Simulation summary

| crystal | system | method | remark | result |
|---|---|---|---|---|
| a-InGaZnO (In:Ga:Zn = 1:4:1) | O atom (bonded to 1 In and 2 Ga; 3.43 Å from the defect) at interstitial H (charge -1; as H on metal; nearest metals In at 1.9 Å, In at 2.1 Å, Ga at 2.8 Å, In at 3.0 Å and Ga at 3.0 Å) | LAK on r2SCAN geometries | such values missed their lab check; a learned potential made the glass; usually not the lowest form at this charge | C_Q(¹⁷O) 4.79 MHz |
| amorphous In-Zn oxide (In:Zn = 1:3) | O atom (bonded to 1 In and 3 Zn at 2.01 to 2.18 Å), defect-free, quenched sample 5 | LAK on r2SCAN geometries | such values missed their lab check; a learned potential made the glass | C_Q(¹⁷O) -2.77 MHz |
| a-InGaO (In:Ga = 2:1) | O atom (bonded to 3 In and 1 Ga; 2.65 Å from the defect) at an O vacancy holding one H (charge +1; as H on metal; the missing O was bonded to 3 In and 1 Ga; nearest metals In at 2.2 Å, In at 2.2 Å, In at 2.2 Å, Ga at 2.3 Å and Ga at 4.0 Å) | LAK on r2SCAN geometries | such values missed their lab check; a learned potential made the glass | C_Q(¹⁷O) 2.62 MHz |
| a-InGaO (In:Ga = 1:5) | O atom (bonded to 1 In and 2 Ga; 2.94 Å from the defect) at an O vacancy holding one H (charge -1; as H on metal; the missing O was bonded to 1 In and 2 Ga; nearest metals Ga at 1.3 Å, Ga at 1.8 Å, In at 2.4 Å, Ga at 3.1 Å and Ga at 3.6 Å) | HSE06 on r2SCAN geometries | such values missed their lab check; a learned potential made the glass; the structure isn't a minimum in HSE06; it may ionize in a larger cell; metals trap two of the electrons, and in HSE06 such forms are almost never as stable as charge +1 | C_Q(¹⁷O) 5.24 MHz |
| a-GaZnO (Ga:Zn = 5:1) | O atom (bonded to 3 Ga; 3.60 Å from the defect) at an O vacancy (charge +2; the missing O was bonded to 4 Ga; nearest metals Ga at 2.0 Å, Ga at 2.1 Å, Ga at 2.3 Å, Ga at 2.4 Å and Ga at 3.6 Å) | r2SCAN meta-GGA | such values missed their lab check; a learned potential made the glass | C_Q(¹⁷O) 4.88 MHz; EFG tensor asymmetry 0.29 |
| a-InGaO (In:Ga = 3:1) | O atom (bonded to 4 In; 3.11 Å from the defect) at interstitial H (charge +1; as a hydroxyl; nearest metals In at 2.4 Å, In at 2.6 Å, In at 2.6 Å, In at 2.8 Å and In at 2.9 Å) | HSE06 on r2SCAN geometries | such values missed their lab check; a learned potential made the glass | C_Q(¹⁷O) 1.88 MHz |
| amorphous In-Ga oxide (In:Ga = 1:1) | O atom (bonded to 2 In and 1 Ga; 3.71 Å from the defect) at interstitial H (charge -1; as a hydroxyl; nearest metals Ga at 2.6 Å, In at 2.6 Å, In at 2.6 Å, Ga at 3.1 Å and In at 3.2 Å) | r2SCAN meta-GGA | such values missed their lab check; a learned potential made the glass; it may ionize in a larger cell; metals trap two of the electrons, and in HSE06 such forms are almost never as stable as charge +1; includes a lasting rearrangement of the glass | C_Q(¹⁷O) 5.87 MHz; EFG tensor asymmetry 0.17 |
| a-InGaZnO (In:Ga:Zn = 2:3:1) | O atom (bonded to 1 In, 1 Ga and 1 Zn at 1.89 to 2.11 Å), defect-free quenched configuration #6 | LAK on r2SCAN geometries | such values missed their lab check; a learned potential made the glass | C_Q(¹⁷O) 4.45 MHz |
| amorphous In-Zn oxide (In:Zn = 2:1) | O atom (bonded to 3 In and 1 Zn; 2.80 Å from the defect) at an O vacancy (charge +2; the missing O was bonded to 3 In; nearest metals In at 2.3 Å, In at 2.3 Å, In at 2.4 Å, Zn at 3.1 Å and In at 3.6 Å) | LAK on r2SCAN geometries | such values missed their lab check; a learned potential made the glass | C_Q(¹⁷O) 2.54 MHz |
| amorphous In-Ga oxide (In:Ga = 1:2) | O atom (bonded to 1 In and 2 Ga; 3.10 Å from the defect) at interstitial H (charge +1; as a hydroxyl; nearest metals Ga at 2.4 Å, Ga at 2.5 Å, In at 2.5 Å, Ga at 2.6 Å and In at 2.8 Å) | HSE06 on r2SCAN geometries | such values missed their lab check; a learned potential made the glass; the sign means little, as η is near 1 | C_Q(¹⁷O) -5.00 MHz |
| amorphous In-Zn oxide (In:Zn = 1:1) | O atom (bonded to 4 In; 2.86 Å from the defect) at an O vacancy holding two H (charge 0; as two H on metals; the missing O was bonded to 3 In and 1 Zn; nearest metals Zn at 1.9 Å, In at 2.1 Å, In at 2.2 Å, In at 2.8 Å and In at 3.0 Å) | r2SCAN meta-GGA | such values missed their lab check; a learned potential made the glass | C_Q(¹⁷O) -1.39 MHz; EFG tensor asymmetry 0.78 |
| a-InGaZnO (In:Ga:Zn = 1:2:1) | O atom (bonded to 1 In, 2 Ga and 1 Zn at 1.89 to 2.35 Å), defect-free quenched configuration #8 | LAK on r2SCAN geometries | such values missed their lab check; a learned potential made the glass | C_Q(¹⁷O) 3.21 MHz |
| amorphous Ga-Zn oxide (Ga:Zn = 2:1) | O atom (bonded to 2 Ga and 1 Zn; 1.91 Å from the defect) at interstitial H (charge +1; as a hydroxyl; nearest metals Zn at 2.4 Å, Ga at 2.4 Å, Ga at 2.6 Å, Zn at 2.6 Å and Ga at 2.8 Å) | HSE06 on r2SCAN geometries | such values missed their lab check; a learned potential made the glass; includes a lasting rearrangement of the glass | C_Q(¹⁷O) 5.39 MHz |
| amorphous In-Ga-Zn oxide (In:Ga:Zn = 3:1:1) | O atom (bonded to 2 In and 1 Ga; 2.89 Å from the defect) at an O vacancy (charge +2; the missing O was bonded to 4 In; nearest metals In at 2.2 Å, In at 2.5 Å, In at 2.6 Å, In at 2.7 Å and In at 3.1 Å) | LAK on r2SCAN geometries | such values missed their lab check; a learned potential made the glass | C_Q(¹⁷O) 4.74 MHz |
| a-InGaZnO (In:Ga:Zn = 1:3:2) | O atom (bonded to 2 Ga and 1 Zn; 2.94 Å from the defect) at an O vacancy with one H 3.9 Å away (charge -1; as H on metal; the missing O was bonded to 2 Ga and 1 Zn; the metals nearest to the vacant site are Zn at 1.2 Å, Ga at 1.8 Å, Ga at 2.2 Å, Zn at 3.1 Å and Zn at 3.6 Å) | r2SCAN meta-GGA | such values missed their lab check; a learned potential made the glass; metals trap two of the electrons, and in HSE06 such forms are almost never as stable as charge +1; includes a lasting rearrangement of the glass | C_Q(¹⁷O) 4.33 MHz; EFG tensor asymmetry 0.86 |
| amorphous Ga-Zn oxide (Ga:Zn = 1:5) | O atom (bonded to 1 Ga and 3 Zn at 1.93 to 2.05 Å), defect-free, quenched sample 3 | LAK on r2SCAN geometries | such values missed their lab check; a learned potential made the glass | C_Q(¹⁷O) -2.23 MHz |